{"compound": "LiAg3Cl4", "space_group": "I-42m", "system": "(100) surface, 5.8 Å film", "method": "DFT-HSE06", "surface energy σ [J/m^2]": 0.30}
{"compound": "Ba₂Ag₂SeTeF₂", "space_group": "P4mm", "system": "neutral Ag_Se center, periodic cell with 32 atoms", "method": "DFT-r2SCAN", "max. atomic spin moment ms [μ_B]": 0.067}
{"compound": "Co₂Cu₂Al", "space_group": "R-3m", "system": "Ga_Al center, substituted fraction x = 1/7", "method": "DFT-PBEsol", "remark": "doubtful: the cells may be in different spin or electronic states, so their differences needn't come from the stated change", "DOS within ~0.4 eV of EF [states/eV per atom]": 0.908, "total magnetic moment per cell [μ_B]": 12.41}
{"compound": "CaYAgIn", "space_group": "F-43m", "system": "Ge substituting for In, 1 in 8", "method": "DFT-r2SCAN", "energy of substitution [eV]": -0.67}
{"compound": "NbV₂C (010)", "space_group": "Cmcm", "system": "8.8 Å thick", "method": "vdW-DF3-opt1", "DOS within ~0.2 eV of EF [states/eV per atom]": 0.895}
{"compound": "BaMg2Ag4Zn", "space_group": "R-3m", "method": "DFT-r2SCAN", "lattice parameter along the a axis [Å]": 4.642, "cell length c [Å]": 29.16}
{"compound": "PbCO₂Cl", "space_group": "C2/m", "system": "B_C center, substituted fraction x = 1/8", "method": "DFT-PBEsol", "remark": "doubtful", "theoretical largest gap near EF [eV]": 1.760}
{"compound": "MgCd₂HgTe₄ (11-20)", "space_group": "P3m1", "system": "11.5 Å thick", "method": "N12-SX", "EA [eV]": 3.56}
{"compound": "InAlCl₆", "system": "2D slab", "method": "DFT-HSE06", "theoretical largest gap near EF [eV]": 5.399, "theoretical HOMO-LUMO gap [eV]": 5.399}
{"compound": "La₂CoPdC", "space_group": "P4/mmm", "system": "Cd_Pd center, substituted fraction x = 1/6", "method": "DFT-HSE06", "energy of substitution [eV]": 1.13}
{"compound": "Co₄Zn₄Sn₂SiGe", "space_group": "Imm2", "method": "vdW-DF-cx", "remark": "doubtful: it includes the strain energy of another functional's geometry", "ΔE_mix vs. Amm2 Co₂Zn₂SnSi and Amm2 Co₂Zn₂SnGe [meV per atom]": 0.829}
{"compound": "Pb₂CdSnS₄", "space_group": "Pmm2", "system": "neutral V_S center (site 2 of 4), periodic cell with 32 atoms", "method": "DFT-PBEsol", "theoretical HOMO-LUMO gap [eV]": 0.000}
{"compound": "Mo₃S₂SeTe₃", "space_group": "Cm", "system": "2D slab, layer number N = 1", "method": "optB86b-vdW", "remark": "doubtful", "EA [eV]": 4.30}
{"compound": "Ba₂NiPtO₆", "space_group": "P3m1", "method": "PBEsol+U", "remark": "doubtful: it includes the strain energy of another functional's geometry", "ΔE_mix vs. P63mc BaNiO₃ and P63mc BaPtO₃ [meV per atom]": 1.206}
{"compound": "CaSn₃S₄", "space_group": "Cmmm", "system": "P_S center (next to 2 Ca and 4 Sn), substituted fraction x = 1/16", "method": "DFT-HSE06", "remark": "doubtful: it includes the strain energy of another functional's geometry", "energy of substitution [eV]": 1.37}
{"compound": "Sr₂ScO₃F (100)", "space_group": "P4/nmm", "system": "4.0 Å thick", "method": "DFT-HSE06", "theoretical lowest direct bandgap [eV]": 4.494}
{"compound": "KMnSbCl₆", "space_group": "P312", "system": "neutral Kᵢ center, periodic cell with 27 atoms", "method": "DFT-HSE06", "theoretical largest gap near EF [eV]": 2.446, "theoretical HOMO-LUMO gap [eV]": 1.711, "total magnetic moment per cell [μ_B]": 14, "max. atomic spin moment ms [μ_B]": 4.562}
{"compound": "MnRh₆Al₅ (010)", "space_group": "Cmmm", "system": "6.3 Å thick", "method": "DFT-r2SCAN", "DOS within ~0.2 eV of EF [states/eV per atom]": 0.430, "max. atomic spin moment ms [μ_B]": 3.849}
{"compound": "La2Cd3Ga2", "space_group": "C2/m", "method": "BEEF-vdW", "DOS within ~0.4 eV of EF [states/eV per atom]": 0.663}
{"compound": "SrSnSe₃", "space_group": "C2", "method": "DFT-PBEsol", "volume [Å³/atom]": 30.6}
{"compound": "CsMo₃S₃", "space_group": "P6₃/m", "method": "PET-MAD-S 1.6+D3(BJ) (machine-learned potential)", "E_form [eV atom⁻¹]": -1.01}
{"compound": "LaPd5P", "space_group": "P4/mmm", "system": "Ba substituting for La, 1 in 4", "method": "DFT (LDA)", "DOS within ~0.4 eV of EF [states/eV per atom]": 0.355}
{"compound": "SbAlTe₃ (010)", "space_group": "P2₁/m", "system": "6.1 Å thick", "method": "SCAN", "ionization potential (IP) [eV]": 5.52}
{"compound": "Mg2TaN3", "space_group": "C2/m", "system": "(010) surface, 9.2 Å film", "method": "HISS+SOC", "ionization potential (IP) [eV]": 5.35}